| Formula | Space group | System | Theory | Remark | Result |
|---|---|---|---|---|---|
| two-atom system of uncharged Li and O in free space | - | collision: head-on, energy: CM frame, electronic state: lowest found | scalar-relativistic CCSD(T) | not checked against measurements | distance of closest approach r0 at E = 1 eV 1.094 angstrom; distance of closest approach r0 at E = 3 eV 1.029 angstrom; distance of closest approach r0 at E = 10 eV 0.889 angstrom; distance of closest approach r0 at E = 30 eV 0.674 angstrom; distance of closest approach r0 at E = 100 eV 0.4312 angstrom; distance of closest approach r0 at E = 300 eV 0.2826 angstrom |
| the aqueous conversion of [Zr(C2H5O7P2)(OH)(H2O)4] (dodecahedral, singlet, ligand bound by 3 phosphoryl O, protonated at alcohol O and phosphoryl O) to [Zr(C2H6O7P2)(OH)2(H2O)2] (octahedral, singlet, ligand bound by 2 phosphoryl O, protonated at alcohol O and phosphoryl O ×2) | - | balanced by liquid water; ligand, in any protonation state: 1-hydroxyethane-1,1-diphosphonate | r2SCAN-D4/SMD//B3LYP-D4 with no outer waters | not checked against measurements | Gibbs energy change under standard-state conditions at 25 °C -9.0 kJ/mol |
| aqueous conversion of [Zn(C2O4)(OH)(H2O)2]⁻ (distorted trigonal bipyramidal, singlet, ligand bound by 2 carboxyl O) to [Zn(C2O4)(OH)(H2O)3]⁻ (octahedral, singlet, ligand bound by 2 carboxyl O) | - | balanced by liquid water; ligand, in any protonation state: oxalate | LC-ωPBE-D3(BJ)/SMD//B3LYP-D4 with no outer waters | not checked against measurements | Gibbs energy change under standard-state conditions at 25 °C 17.5 kJ/mol |
| gas-phase reaction NiCl2(py) → NiCl2 + pyridine | - | py: pyridine | a collision-limit estimate on CCSD(T)//PBE0-D3(BJ) | not checked against measurements; the program warned about an electronic state | common logarithm of an upper bound on the high-pressure-limit rate constant in s⁻¹ at 200 °C 0.0; common logarithm of an upper bound on the high-pressure-limit rate constant in s⁻¹ at 300 °C 3.0; common logarithm of an upper bound on the high-pressure-limit rate constant in s⁻¹ at 400 °C 5.2 |
| tetragonal SnO | - | substitutional boron impurity at the oxygen site | DD-RSH-CAM | this charge state isn't settled | shortest B–O separation, defect charge +3 1.26 angstrom; displacement of B from the lattice site in charge state +3 0.73 angstrom; shortest B–O separation, defect charge +2 1.30 angstrom; displacement of B from the lattice site in charge state +2 0.66 angstrom; shortest B–Sn separation, defect charge -1 2.22 angstrom; displacement of B from the lattice site in charge state -1 0.08 angstrom |
| Se vacancy with added 2 F near the interface of amorphous HfO2 on monolayer WSe2 | - | located in the single layer of WSe₂, 1.6 Å off interface #1 | r2SCAN+rVV10 | one site in one model; not checked against measurements | passivation reaction energy (negative if exothermic) exchanging atoms with F2 molecules (Fermi level at mid-gap of monolayer WSe2) -8.24 eV; passivation reaction energy (negative if exothermic) from 2 HF, releasing H2 (Fermi level at mid-gap of monolayer WSe2) -2.61 eV |
| cyclo[CH(CH(CH3)2)CH2CH2CH(CH3)CH2CH2] adsorbed on Ru(0001) | - | - | RPBE//rev-vdW-DF2 | the same calculation in rev-vdW-DF2 missed its lab check | E_ads (negative if bound) 0.60 eV; reaction energy of formation from gaseous CH₄ and gaseous H₂ 8.64 eV |
| interstitial H near the interface of SiO2 on Si(001) under 1.5% biaxial compression | - | within amorphous SiO₂, 0.5 Å off interface 1, attached to 1 Si in charge state q = +1, to 1 Si in charge state q = -1 | HSE06 hybrid DFT | one site in one model; one charge is only metastable; a lower state of another sort isn't counted; this method missed its lab check; includes rebonding | offset ΔQ of the potential energy minima in the configuration coordinate diagram, +1/-1 12.3 amu^½ Å |
| amorphous mixed oxide of indium, gallium and zinc in the atomic proportions 3:2:1 | - | H atom (of a hydroxyl; nearest O at 1.028 and 1.47 Å; its O has Ga at 1.92 Å (which has 5 O), In at 2.26 Å (6 O), In at 2.54 Å (6 O)) at interstitial H (charge -1; as a hydroxyl; nearest metals Ga at 2.3 Å, Zn at 2.5 Å, Ga at 2.6 Å, In at 2.8 Å and In at 2.8 Å) | HSE06 on r2SCAN geometries | such values missed their lab check, which had only other elements; a learned potential made the glass; metals trap two of the electrons, and in HSE06 such forms are almost never as stable as charge +1; includes a lasting rearrangement of the glass | quadrupolar coupling C_Q(²H) 0.138 MHz; quadrupole asymmetry parameter η 0.06 |
| amorphous InGaZnO4 (cooled at 3 K/ps) | - | O atom (neighbours Ga at 1.94 Å (which has 5 O), Zn at 2.00 Å (4 O), Zn at 2.00 Å (4 O), Ga at 2.05 Å (4 O); 2.39 Å from the defect) at interstitial H (charge -1; as H on metal; nearest metals Ga at 1.7 Å, Zn at 1.9 Å, Ga at 2.4 Å, Ga at 2.6 Å and Ga at 3.2 Å) | LAK ΔSCF on r2SCAN geometries | not checked against measurements; a learned potential made the glass; usually not the lowest form at this charge; without the cell's charged background, about 0.2 eV higher per unit of positive charge | EB(O 1s) − ⟨EB(O 1s, defect-free film)⟩ -0.29 eV |
| (Ga, H) co-doped anatase TiO₂ (2 Ga_Ti + 2 H_i in 8 f.u.) | - | lowest-energy config. found, stress = 0, SG P21, ideal anatase axes, a ≤ b, single domain, const. strain, T = 0 K | DFT (PBEsol) | the same calculation in r2SCAN+rVV10 missed its lab check | directionally averaged static relative permittivity εr 36.6; static dielectric constant ε0 in the a direction 45.5; static relative permittivity along the b axis 45.5; total (ionic + electronic) dielectric constant in the c direction 18.8 |
| step in which adsorbed AlH₃ and adsorbed NiCl₂ react to give adsorbed AlH₃Cl and adsorbed NiCl on Al/Ni-terminated NiAl(110) | - | - | rev-vdW-DF2 | the saddle has no imaginary mode on a rigid slab; close to its periodic image, so may depend on the cell's size; the saddle is only one stage's, and another may be higher; DFT didn't follow the whole path | stretched Ni-Cl bond length in the TS geometry (bond breaking) 2.16 angstrom; dTS(Al-Cl), forming bond 3.28 angstrom; net atomic Bader charges summed over the adsorbate in the transition state -0.75 e; change in forward activation energy on including zero-point energy -0.05 eV |
| H-free amorphous silicon oxycarbide with 9 at.% C (Si₄₂C₁₀O₆₄ model) | - | reaction Si-O + HF → Si-F + H-O of one molecule with one Si-O bond, initial state with the molecule beside one typical 1.6 Å bond, which joins the target Si (neighbors: 3 O, 1 C) to the leaving O (neighbors: 2 Si, bond angle 131°) | r2SCAN+rVV10 | the glass is a bond-switching model | attacked-Si Bader charge 3.14 e; net atomic charge of the leaving O from Bader analysis -1.63 e; Bader charge of the molecule-derived F -0.77 e; partial charge (Bader) on the transferred H 0.74 e |
| hydroxyl-terminated hexagonal La₂O₃(0001) with a surface OH density of 10.0 nm⁻² | - | surface O atom (bonded to H and 2 La, and to Mo of the adsorbate; donating an H bond to O; 0.3 Å below the adsorbate-free surface's top heavy atom) beside the adsorbed product of the step O-H* + MoO2Cl2 → O-MoO2Cl* + HCl, at a coverage of 0.83/nm² | PBEsol ΔSCF on r2SCAN+rVV10 geometries | its lab check passed, but had no case like this; one of several forms of this termination; the surface is metastable, as it has a lower form; the substrate's O line converged slowly; the product may have lower forms; a little less sure, as it converged slowly | oxygen 1s core-electron binding energy shift (ΔCEBE) from the same level in the substrate 2.91 eV |
| gaseous Sc(iPr-fmd)3 | - | iPr-fmd: N,N'-diisopropylformamidinato | PBE0-D3(BJ) | - | Sc-N bond length (central atom to ligand) 2.201 angstrom; intrinsic atomic orbital partial charge on the central scandium 1.35 e; Q_Bader of the central Sc 2.12 e |
| Rh4 adsorbed on clean wurtzite ZnO(101̄0) | - | lowest-energy structure found, unreacted with the surface | HSE06+D3(BJ)//r2SCAN+rVV10 | the same calculation in r2SCAN+rVV10 missed its lab check; rests on an intact structure that is metastable against reacting with the surface; its magnetic state differs between methods | energy cost of dividing into two surface-bound clusters with 2 and 2 atoms 1.79 eV |
| Hf₀.₅Zr₀.₅O₂ in the tetragonal P42/nmc phase with 6.25% silicon substitution on the cation sublattice | - | epitaxial constraint: polar phase (001), biaxial strain -2%, orientation of lowest energy for this phase, 1 SQS, Hf₁₅Zr₁₅Si₂O₆₄ | r2SCAN meta-GGA | not checked against measurements; the tetragonal cell is distorted, and is tetragonal only on average | one third of the trace of the optical dielectric tensor 4.74 |
| interstitial hydrogen near the interfaces of a Hf₀.₅Zr₀.₅O₂/SiO₂ bilayer dielectric on Si(001) | - | 0.3 Å into the amorphous SiO2 from interface 4, the lower (001) face of Si against SiO2, bonded to 1 O at charge +1, bonded to 1 Si at charge -1 | HSE06 hybrid DFT | one site in one model; its depth differs with its charge; this method missed its lab check | defect effective U parameter centered on charge state 0 -1.55 eV |
| CuAu-ordered AlGaAs₂ | No. 115 | substitutional zirconium impurity at the gallium site, ordered alloy | r2SCAN meta-GGA | - | unpaired-electron count n_unp at a net charge of +1 0.0; unpaired-electron count n_unp at a net charge of 0 1; μ_Zr in the PAW sphere at defect charge state q = 0 0.53 Bohr magnetons |
| m-HfO₂ | - | substitutional tungsten impurity at the hafnium site, [defect] = 1×10²⁰ cm⁻³, q = +2, ignoring scattering from mobile carriers | HSE06 (partly with r2SCAN force constants) + T-matrix and Boltzmann transport | the same calculation in r2SCAN missed its lab check on dopants that give free carriers; the defect's scattering is probably a little low; the change in the bonds probably reaches beyond the atoms calculated; the host's anharmonic force constants fit less well than usual | average defect scattering rate of 1.5 THz phonons from the force-constant difference alone 0.92 ns⁻¹; average defect scattering rate of 2 THz phonons from the force-constant difference alone 3.7 ns⁻¹; average defect scattering rate of 3 THz phonons from the force-constant difference alone 27 ns⁻¹; average defect scattering rate of 4 THz phonons from the force-constant difference alone 40 ns⁻¹; average defect scattering rate of 6 THz phonons from the force-constant difference alone 58 ns⁻¹; average defect scattering rate of 8 THz phonons from the force-constant difference alone 79 ns⁻¹ |
| clean Si(001)-2×1 with −3.0% in-plane biaxial strain | - | reaction Te (adatom) + Si (top layer) → Te (top layer) + Si (adatom) (an adatom's exchange into the top layer), surface supercell of 2.22 nm² | HSE06-D3(BJ)//r2SCAN+rVV10 | not checked against measurements | forward reaction barrier, Ea,fwd 1.78 eV; ΔE‡_rev 0.80 eV |
| bcc W Σ3(111)[11̄0] symmetric tilt grain boundary with interstitial C | - | 0 K tensile test normal to the grain boundary with no lateral cell relaxation, one C atom for every 0.17 nm² of boundary, 30-site bicrystal model measuring 4.5 Å in its narrowest direction with a boundary every 14 Å | DFT (PBEsol) | not checked against measurements; a rearranged structure's, as it gave way in part first, so it may depend much on the loading steps; usually a few % past an instability | ideal strength in tension, taken as the highest normal stress 49.2 GPa |
| second intermediate in the aqueous cleavage of the Y-O bond of Y(OH)2(H2O)-OSi(OH)3 (a cluster model of a silicate of Y) by H2O2 (keeping its O-O bond) | - | 3 further explicit waters, etchant at 1 mol/L, a path on which the metal first binds the new group; at this point: with the bond whole and a new group other than water on the metal | ωB97M-V/SMD//B3LYP-D4 | - | Wiberg bond index of the Y–O bond to the leaving group 0.40; charge of the central Y in Knizia's intrinsic atomic orbital scheme 1.40 e; IAO atomic charge on the departing O atom -1.00 e |
| rhombohedral perovskite AlLaO₃ | - | substitutional gold impurity at the aluminum site | HSE06 hybrid DFT | this charge state isn't settled | shortest Au–O separation, defect charge +2 1.95 angstrom; displacement of Au from the lattice site in charge state +2 0.00 angstrom; shortest Au–O separation, defect charge +1 1.97 angstrom; displacement of Au from the lattice site in charge state +1 0.00 angstrom; shortest Au–O separation, defect charge 0 2.08 angstrom; displacement of Au from the lattice site in charge state 0 0.00 angstrom |